AlGaSeTe, freestanding sheet by DFT (LDA) (remark: doubtful: the cell and its end members may not have kept one structure) => mixing energy relative to isostructural Al$_{2}$TeSe and Ga$_{2}$TeSe sheets -4.246 meV per atom